First-principles data

compound & symmetry & case & method & remark & calculated band gap of the perfect crystal [eV] \\
\hline
GaN & #186 & I1 stacking fault on (0001), repeated every 49 Å & HSE06 on r²SCAN geometries & - & 3.214 \\
ZnS & F-43m & intrinsic stacking fault on (111), under 2% tensile biaxial strain in the plane, repeated every 52 Å & HSE06 on r²SCAN geometries & not checked against measurements & 3.122 \\
AlN & F-43m & shifted antiphase boundary on (110), after sliding sideways from the ideal structure, repeated every 30 Å & HSE06 on r²SCAN geometries & not checked against measurements & 4.544 \\
BAs & #216 & intrinsic stacking fault on (111), repeated every 47 Å & HSE06 on r²SCAN geometries & - & 1.827 \\
GaAs & #186 & extrinsic stacking fault on (0001), repeated every 56 Å & HSE06 on r²SCAN geometries & - & 1.354 \\
C & #227 & coherent twin boundary on (111), under 3% compressive strain along the plane's normal, counting the work against that constant stress, repeated every 36 Å & HSE06 on r²SCAN geometries & not checked against measurements & 5.276 \\
CdTe & #216 & shifted antiphase boundary on (110), after sliding sideways from the ideal structure, repeated every 30 Å & HSE06 on r²SCAN geometries & not checked against measurements & 1.512 \\
InP & #216 & shifted antiphase boundary on (110), after sliding sideways from the ideal structure, repeated every 30 Å & HSE06 on r²SCAN geometries & not checked against measurements & 1.350 \\
GaP & #216 & antiphase boundary on (110), after sliding sideways from the ideal structure, under 3% compressive strain along the plane's normal, counting the work against that constant stress, repeated every 28 Å & TASK on r²SCAN geometries & not checked against measurements & 2.078 \\